ωB97M-V//r²SCAN+rVV10 run on α-cristobalite SiO2(101) with 4.9 single silanols per nm², reaction O-HfCl3* + H2 → O-HfHCl2* + HCl (co-reactant's ligand exchange; following O-H* + HfCl4 → O-HfCl3* + HCl; the grafted Hf is bonded to one O and one OH of the surface), 1.63 nm² cell (remark: r2SCAN+rVV10 missed its lab check on barriers) finished: activation barrier relative to the adsorbed state = 1.86 eV, ΔE‡ measured from the infinitely separated reactants = 1.77 eV, barrier for the back reaction of the adsorbed products = 0.15 eV, effective energy barrier including the desorption step (largest climb from any state to any later state) = 1.95 eV
optB88-vdW//r²SCAN+rVV10 run on bare Co(0001), reaction HfI4 → HfI3* + I*, 0.84 nm² cell (remark: r2SCAN+rVV10 missed its lab check on barriers) finished: activation energy from the adsorbed state = 0.27 eV, transition-state level, with the zero of energy at the separated reactants = -3.59 eV
HSE06-D3(BJ)//r²SCAN+rVV10 run on bare monoclinic HfO2(001), etch step Cl2(g) → Cl (on 1 Hf and 1 O) + Cl (on 2 Hf) (Cl2 breaking its Cl-Cl bond), 1.06 nm² cell (remark: not checked against measurements; a barrierless path may exist; a higher saddle may lie on the way; the saddle covers only a later part of the step; the saddle may be that of another motion; the surface is metastable, as it has a lower form) finished: ΔE‡ relative to the initial state = 0.00 eV, relative energy of the transition state, with the separated reactants as zero = -1.55 eV, overall barrier (largest rise from any state to a later one) = 0.00 eV
ωB97M-V//r²SCAN+rVV10 run on bare β-Si3N4(0001), reaction Hf(NMe2)3* → Hf(NMe2)2* + NMe2* (further dissociation; following Hf(NMe2)4 → Hf(NMe2)3* + NMe2*; the grafted Hf is bonded to one N of the surface), in-plane supercell area 1.50 nm² (remark: not checked against measurements; a lower path may exist; other bonds change too) finished: ΔE‡ (from the start of the path) = 4.12 eV, reverse barrier height E_b,rev = 2.66 eV, overall energy barrier (largest rise from any state to a later one) = 4.12 eV
HSE06-D3(BJ)//r²SCAN+rVV10 run on AlN(10-10) passivated with a single NH2 on every outermost Al and a single H on every outermost N, etch step *Al + *NH2 + HF(g) + HF(g) → *Al-F + HF(g) + NH3(g) (HF turning NH2 into NH3, with a second HF as the proton's relay), A_cell = 0.93 nm² (remark: not checked against measurements; a higher saddle may lie on the way; the saddle covers only a later part of the step) finished: E_act (measured from the beginning of the reaction pathway) = 0.56 eV, transition-state energy minus the sum of the isolated reactant energies = -1.27 eV, overall E_a (max. rise from any state to a later one, incl. desorption) = 0.56 eV
HSE06-D3(BJ)//r²SCAN+rVV10 with a CCSD(T) cluster correction run on Si(100)-(2×1), with one H on each dimer atom, reaction Si-H* + SiHCl3 → Si-Cl* + SiH2Cl2 (ligand's swap with surface hydrogen), 1.18 nm² cell (remark: not checked against measurements) finished: energy barrier relative to the adsorbed reactants = 1.84 eV, energy of the activated complex with the isolated reactants taken as zero = 1.42 eV, transition-state energy relative to the adsorbed products = 1.75 eV, overall E_a (max. rise from any state to a later state, incl. desorption) = 1.84 eV
rev-vdW-DF2 on r²SCAN+rVV10 geometries run on SiO2 (amorphous, Si:OH = 6:1, model formula Si36O75H6), reaction Si-O + HF → Si-F + H-O of one molecule with one Si-O bond, one scissile bond of 1.64 Å selected for a low-lying transition state, with 4 O around the target Si and 2 Si around the leaving O, whose other bond is at 120° to it (remark: barely checked against measurements; the glass is a bond-switching model; probably about 0.2 eV too low, to judge by coupled cluster on molecules) finished: activation barrier ΔE‡ referenced to the molecule's most stable precursor state at the bond = 1.05 eV
RPBE//r²SCAN+rVV10 run on bare Mo(110), reaction AcOH → C2H3O* + O* + H* (in which further bonds part too; AcOH = acetic acid), 1.12 nm² cell (remark: r2SCAN+rVV10 missed its lab check on barriers; the adsorbed molecule has a nearly broken bond) finished: activation energy from the adsorbed state = 0.52 eV
HSE06-D3(BJ)//r²SCAN+rVV10 run on (0001)-oriented α-Al2O3 with a hydroxylated surface, 15.3 bridge-bonded OH per nm², reaction O-H* + (O)2HfCl2* → (O)3HfCl* + HCl (later ligand exchange; following O-H* + HfCl4 → O-HfCl3* + HCl and then O-H* + O-HfCl3* → (O)2HfCl2* + HCl; the grafted Hf is bonded to two O and two OH of the surface), in-plane supercell area 1.37 nm² (remark: r2SCAN+rVV10 missed its lab check on barriers; no saddle was found) finished: forward reaction barrier, E_a,fwd = 1.31 eV, effective energy barrier including the desorption step (largest climb from any state to any later state) = 1.31 eV
r²SCAN+rVV10 run on (100)-(2×1) Si0.5Ge0.5 with one F on each dimer atom, etch step (*Ge)(*Si)SiF2 + F(g) → (*Si)SiF3 + *Ge• (F• breaking the Si-Ge back bond, from the Si side; once the site has reacted with 1 F2), starting site geometry: one Si bound to F (1.59 Å), F (1.59 Å), Si (2.34 Å) and Ge (2.38 Å), cell area: 1.22 nm² (remark: this method missed its lab check on barriers; no saddle was found; one random arrangement of the alloy; semilocal DFT tends to lower or remove radicals' barriers) finished: ΔE‡ relative to the initial state = 0.00 eV